Computed values

monoclinic Co3TaW (space group Cc, no. 9)
functional: BLYP
mean density of states in a window of roughly ±0.2 eV centred on EF: 0.800 states/eV per atom

tetragonal Ga4Ni8ScTi2Zr (space group I4/mmm, no. 139)
functional: PBEsol
E_f: -0.59 eV atom⁻¹

orthorhombic Co4LaSi (space group Cmmm, no. 65)
functional: PBEsol
volume per atom: 13.7 A^3/atom

orthorhombic NbRh (space group Pmma, no. 51)
functional: PET-OMAD-S (machine-learned potential)
arithmetic mean of the Voigt and Reuss shear moduli: 59.65 GPa
Young's modulus (Voigt–Reuss–Hill average): 163.8 GPa
Poisson's ratio (Hill): 0.373
longitudinal wave speed cL in a polycrystal: 5.268 km/s
transverse elastic wave velocity in the polycrystal: 2.372 km/s
elastic Debye temperature θD: 320.6 K

tetragonal Au2Ge2Np (space group I4/mmm, no. 139)
functional: PBEsol
remark: not the ground state
magnetization M: 0.82 μ_B/atom

hexagonal Cu6NbTi2 (space group P6/mmm, no. 191)
functional: PBEsol
theoretical Eg: 0.00 eV

delafossite AgAlO2 (space group R-3m), -1.5% uniaxial strain along [11-20]
functional: SevenNet-l3i5 (machine-learned potential)
strain energy: 2.018 meV/atom
σ (uniaxial, tension positive): -3.836 GPa

monoclinic CoIr3 (space group C2/m, no. 12), spiral magnetic structure, 120° turn angle
functional: LDA
highest spin magnetic moment among all atomic sites: 0.062 μB

Na2Li2CaBi2 (space group R-3m)
functional: PET-MAD-S 1.6 (machine-learned potential)
E_f: -0.72 eV atom⁻¹

monoclinic Co4Ni3Pt (space group C2/m, no. 12), (100)-plane biaxial strain: -0.75%
functional: PBEsol
magnetization M: 1.15 μ_B/atom

monoclinic molybdenum diarsenide (space group C2/m, no. 12), (001)-plane biaxial strain: +3.6%
functional: r2SCAN
first-shell As bond distance (max.): 3.039 Å
εzz (z normal to the (001) plane): -2.196 %

monoclinic AsBrCl2Mn3 (space group Pm, no. 6), (010)-plane biaxial strain: -1%
functional: SevenNet-0 (machine-learned potential)
volume per atom: 28.2 A^3/atom